Formula & Symmetry & System & Method & Remark & Defect formation enthalpy ΔH$_f$ [eV] \\
\hline
Zn$_2$AuRu & P4/mmm, #123 & neutral antisite gold on the ruthenium sublattice (Au$_\text{Ru}$), relative to the pure elements, supercell of 32 atoms & r2SCAN+SOC & doubtful: it includes the strain energy of another functional's geometry & -0.2 \\
SnSSe & R3m & neutral Se interstitial, 24-atom cell, from the pure elements & SevenNet-0 (machine-learned potential) & - & 1.0 \\
Sr2Mg6Sn3 & P31m & neutral Mg-on-Sn antisite, 33-atom cell, from the pure elements & PET-OMAD-S (machine-learned potential) & - & 1.7 \\
PtNiCu6 & C2/m & neutral Ni-on-Pt antisite, 32-atom cell, from the pure elements & vdW-DF-C09 & doubtful: it includes the strain energy of another functional's geometry & 0.6 \\
MgScRhPt & F-43m & neutral Pt vacancy, 32-atom cell, from the pure elements & DFT (r2SCAN) & - & 2.7 \\
BaIrPdIn2 & P4/nmm & neutral In vacancy (4-fold site), 30-atom cell, from the pure elements & DFT (r2SCAN) & - & 2.5 \\
Ga$_3$NAs$_2$ & C222$_1$, #20 & neutral nitrogen monovacancy (V$_\text{N}$), relative to the pure elements, supercell of 24 atoms & PET-OMat-S (machine-learned potential) & - & 1.9 \\
Al$_2$Ga$_5$PAs$_6$ & I-4m2, #119 & neutral gallium monovacancy (V$_\text{Ga}$) (site 1 of 3), relative to the pure elements, supercell of 28 atoms & DFT (r2SCAN) & - & 3.9 \\
Ge10SiC & Cm & neutral Ge interstitial, 36-atom cell, from the pure elements & hybrid DFT (HSE06) & doubtful: it includes the strain energy of another functional's geometry & 0.9 \\
Sn$_2$InNi$_3$ & P6/mmm, #191 & neutral tin monovacancy (V$_\text{Sn}$), relative to the pure elements, supercell of 36 atoms & optB88-vdW & doubtful: it includes the strain energy of another functional's geometry & 1.6 \\
LiRbSiF$_6$ & P312, #149 & neutral interstitial fluorine (F$_\text{i}$), relative to the pure elements, supercell of 27 atoms & DFT (r2SCAN) & - & 0.6 \\
Al$_3$P$_2$Sb & Imm2, #44 & neutral phosphorus monovacancy (V$_\text{P}$), relative to the pure elements, supercell of 54 atoms & PET-OMat-S (machine-learned potential) & - & 3.8 \\